Computed values

crystal; case; functional; remark; result
gas-phase ligand exchange between GeH₄ and SiCl₄ to form GeH₃Cl and SiHCl₃; -; CCSD(T)//ωB97X-D3(BJ); "not checked against measurements; its basis overbinds saddles with such heavy atoms, so the barrier is probably too low"; Δ‡H at 298 K (singlet PES, referenced to separated reactants) 209.3 kJ/mol
gas-phase proton-transfer reaction RuF₅ + H₂O₂ → Ru(OOH)F₄ + HF; -; CCSD(T)//ωB97X-D3(BJ) (ωB97X-V for some structures); "the same calculation in ωB97M-V missed its lab check on activation energies; its basis overbinds saddles with such heavy atoms, so the barrier is probably too low"; enthalpy change from separated reactants to the quartet-path TS at 298 K -9.8 kJ/mol
gas-phase proton-transfer reaction SiH₂Cl₂ + CH₃C(O)OH → SiHCl₂OC(CH₃)(O) + H₂; -; PBE0-D3(BJ)//ωB97X-D3(BJ); the same calculation in ωB97M-V missed its lab check on activation energies; Δ‡H at 298 K (singlet PES, referenced to separated reactants) 60.6 kJ/mol
gas-phase proton-transfer reaction TaCl₄I + HI → TaCl₃I₂ + HCl; -; CCSD(T)//ωB97X-D3(BJ); "the same calculation in ωB97M-V missed its lab check on activation energies; its basis overbinds saddles with such heavy atoms, so the barrier is probably too low"; Δ‡H at 298 K (singlet PES, referenced to separated reactants) 20.4 kJ/mol
addition reaction OsO₄ + N₂H₄ → OsO₃(NH₂NH)(OH) in the gas phase; -; ωB97M-V//ωB97X-D3(BJ); "not checked against measurements; part of the path wasn't followed, so the barrier may be higher"; Δ‡H at 298 K (singlet PES, referenced to separated reactants) 106.7 kJ/mol
vapor-phase conversion of CuI into Cu(C₂H₅)I₂ via CH₃CH₂I oxidative addition; -; CCSD(T)//ωB97X-D3(BJ); "the same calculation in ωB97M-V missed its lab check on activation energies; a large T1 diagnostic; backside and radical paths weren't searched; its basis overbinds saddles with such heavy atoms, so the barrier is probably too low"; enthalpy of activation at 298 K (triplet pathway, from separated reactants) 210.3 kJ/mol
gas-phase ligand exchange between SnH₃Cl and SiH₄ to form SnH₄ and SiH₃Cl; -; r²SCAN-D4//ωB97X-D3(BJ); not checked against measurements; Δ‡H at 298 K (singlet PES, referenced to separated reactants) 143.2 kJ/mol
gas-phase ligand exchange Cu(P(CH3)3)(acac) + Zn(C2H5)2 → Cu(P(CH3)3)(C2H5) + Zn(C2H5)(acac); acac: acetylacetonate; PW6B95-D3(BJ)//ωB97X-D3(BJ); "not checked against measurements; the saddle lies below the separated products; a lower saddle may exist"; Δ‡H at 298 K (singlet PES, referenced to separated reactants) -28.9 kJ/mol
the gas-phase abstraction Ru(Me-amd)2(CO)2 + OH → Ru(CH3NC(CH2)NCH3)(Me-amd)(CO)2 + H2O; Me-amd: N,N'-dimethylacetamidinate; r²SCAN-D4//ωB97X-D3(BJ); the same calculation in ωB97M-V missed its lab check on activation energies; ΔH‡(298 K) relative to separated reactants on the doublet surface -37.0 kJ/mol
gas-phase proton-transfer reaction SiH(CH₃)(NH₂)₂ + NH₃ → SiH(NH₂)₃ + CH₄; -; CCSD(T)//ωB97X-D3(BJ); the same calculation in ωB97M-V missed its lab check on activation energies; Δ‡H at 298 K (singlet PES, referenced to separated reactants) 169.0 kJ/mol
gas-phase silylation MoH2Cp2 + Si2Cl6 → MoH(SiCl3)Cp2 + SiHCl3; -; r²SCAN-D4//ωB97X-D3(BJ); "not checked against measurements; part of the path wasn't followed, so the barrier may be higher"; Δ‡H at 298 K (singlet PES, referenced to separated reactants) 76.5 kJ/mol
gas-phase abstraction by Cl from the nickel complex Ni(tmeda)Cl₂, yielding Ni(CH₃N(CH₂)CH₂CH₂N(CH₃)CH₃)Cl₂ and HCl; tmeda: tetramethylethylenediamine; ωB97M-V//ωB97X-D3(BJ); "this method missed its lab check on activation energies; spin-contaminated; part of the path wasn't followed, so the barrier may be higher; a lower saddle may exist"; ΔH‡(298 K) relative to separated reactants on the doublet surface 64.9 kJ/mol
the gas-phase protolysis InCp + CH3OH → In(CH3O) + CpH; -; ωB97M-V//ωB97X-D3(BJ); "this method missed its lab check on activation energies; the saddle lies below the separated products"; Δ‡H at 298 K (singlet PES, referenced to separated reactants) 62.0 kJ/mol
gas-phase reaction of dicarbonyl(cyclopentadienyl)ethylruthenium with CH₃CH₂OH to form Ru(CH₃CH₂O)(C₂H₅)(CO)₂ and cyclopentadiene; -; PW6B95-D3(BJ)//ωB97X-D3(BJ); "the same calculation in ωB97M-V missed its lab check on activation energies; the saddle lies below the separated products"; Δ‡H at 298 K (singlet PES, referenced to separated reactants) 123.6 kJ/mol
abstraction reaction H + Sc(N(CH₃)₂)3 → Sc(CH₃NCH₂)(N(CH₃)₂)2 + H₂ (gas phase); -; ωB97M-V//ωB97X-D3(BJ); this method missed its lab check on activation energies; ΔH‡(298 K) relative to separated reactants on the doublet surface -28.2 kJ/mol
gas-phase ligand exchange between Si(CH₃)₄ and GeH₄ to form SiH(CH₃)₃ and GeH₃CH₃; -; ωB97M-V//ωB97X-D3(BJ); not checked against measurements; Δ‡H at 298 K (singlet PES, referenced to separated reactants) 338.6 kJ/mol
gas-phase proton-transfer reaction In(CH₃)(NH₂)₂ + NH₃ → In(NH₂)₃ + CH₄; -; ωB97M-V//ωB97X-D3(BJ); this method missed its lab check on activation energies; Δ‡H at 298 K (singlet PES, referenced to separated reactants) 104.4 kJ/mol
gas-phase proton-transfer reaction Nb(OH)F₄ + H₂O → Nb(OH)₂F₃ + HF; -; PW6B95-D3(BJ)//ωB97X-D3(BJ); "the same calculation in ωB97M-V missed its lab check on activation energies; the saddle lies below the separated products"; Δ‡H at 298 K (singlet PES, referenced to separated reactants) 6.5 kJ/mol
gas-phase ligand exchange between WF₆ and GeH₄ to form WHF₅ and GeH₃F; -; PW6B95-D3(BJ)//ωB97X-D3(BJ); not checked against measurements; Δ‡H at 298 K (singlet PES, referenced to separated reactants) 130.4 kJ/mol
gas-phase proton-transfer reaction RhCl₃ + HBr → RhBrCl₂ + HCl; -; PW6B95-D3(BJ)//ωB97X-D3(BJ); "the same calculation in ωB97M-V missed its lab check on activation energies; a ground state's spin is unsure"; Δ‡H at 298 K (singlet PES, referenced to separated reactants) -25.8 kJ/mol
gas-phase silyl group transfer between NbBr₅ and SiHCl₃ producing Nb(SiCl₃)Br₄ and HBr; -; r²SCAN-D4//ωB97X-D3(BJ); not checked against measurements; Δ‡H at 298 K (singlet PES, referenced to separated reactants) 116.6 kJ/mol
gas-phase ligand exchange between SnCl₂ and SiH₂I₂ to form SnClI and SiH₂ClI; -; PW6B95-D3(BJ)//ωB97X-D3(BJ); not checked against measurements; Δ‡H at 298 K (singlet PES, referenced to separated reactants) 23.8 kJ/mol
gas-phase proton-transfer reaction SiBr₂Cl₂ + HCl → SiBrCl₃ + HBr; -; PW6B95-D3(BJ)//ωB97X-D3(BJ); the same calculation in ωB97M-V missed its lab check on activation energies; Δ‡H at 298 K (singlet PES, referenced to separated reactants) 155.0 kJ/mol
protonolysis reaction HfCl₄ + (CH₃)₂NNH₂ → Hf(CH₃N(CH₃)NH)Cl₃ + HCl in the gas phase; -; CCSD(T)//ωB97X-D3(BJ); "the same calculation in ωB97M-V missed its lab check on activation energies; its basis overbinds saddles with such heavy atoms, so the barrier is probably too low"; Δ‡H at 298 K (singlet PES, referenced to separated reactants) 1.3 kJ/mol